Task: estimate the MACE-MPA-0 (machine-learned potential) result for CaAu3Ga (I4mm, no. 107) (remark: without LO-TO splitting).
Answer: highest phonon wavenumber at q = 0 (without LO–TO splitting) 218 cm⁻¹

Q: What does MACE-MPA-0 (machine-learned potential) give for Lu3Si7 (Cmmm, no. 65) (remark: without LO-TO splitting)?
A: The highest phonon wavenumber at q = 0 (without LO–TO splitting) is 406 cm⁻¹.

Q: What does SOGGA give for La3RuPb (Pm-3m, no. 221) (remark: without LO-TO splitting)?
A: The highest phonon wavenumber at q = 0 (without LO–TO splitting) is 130 cm⁻¹.

Task: estimate the SevenNet-l3i5 (machine-learned potential) result for NbCu (P4/nmm) (remark: without LO-TO splitting).
Answer: highest phonon wavenumber at q = 0 (without LO–TO splitting) 235 cm⁻¹

Task: estimate the MACE-MPA-0 (machine-learned potential) result for MnPt3Pd (Imm2, no. 44) (remark: not the ground state; without LO-TO splitting).
Answer: highest phonon wavenumber at q = 0 (without LO–TO splitting) 196 cm⁻¹

Q: What does DFT (PBEsol) give for SnAl2C (R-3m) (remark: without LO-TO splitting)?
A: The highest phonon wavenumber at q = 0 (without LO–TO splitting) is 555 cm⁻¹.

Task: estimate the MACE-MPA-0 (machine-learned potential) result for Sc5Fe4Pd (P4/mmm) (remark: doubtful: it relaxed to a cell whose proportions differ from the given one's by over 8%; without LO-TO splitting).
Answer: highest phonon wavenumber at q = 0 (without LO–TO splitting) 223 cm⁻¹

Task: estimate the DFT (PBEsol) result for RuAgP (F-43m, no. 216) (remark: without LO-TO splitting).
Answer: highest phonon wavenumber at q = 0 (without LO–TO splitting) 314 cm⁻¹

Task: estimate the SevenNet-0 (machine-learned potential) result for Ta2Mn3Co (R-3m, no. 166) (remark: without LO-TO splitting).
Answer: highest phonon wavenumber at q = 0 (without LO–TO splitting) 289 cm⁻¹

Task: estimate the PET-MAD-S 1.6 (machine-learned potential) result for Ge3Si4C3 (R3m, no. 160) (remark: without LO-TO splitting).
Answer: highest phonon wavenumber at q = 0 (without LO–TO splitting) 810 cm⁻¹

Task: estimate the MACE-MPA-0 (machine-learned potential) result for TaCo4Al3 (P4/mmm, no. 123) (remark: without LO-TO splitting).
Answer: highest phonon wavenumber at q = 0 (without LO–TO splitting) 369 cm⁻¹

Q: What does MACE-MPA-0+D3(BJ) (machine-learned potential) give for Ba4Zn2N2AsP (Pm, no. 6) (remark: without LO-TO splitting)?
A: The highest phonon wavenumber at q = 0 (without LO–TO splitting) is 481 cm⁻¹.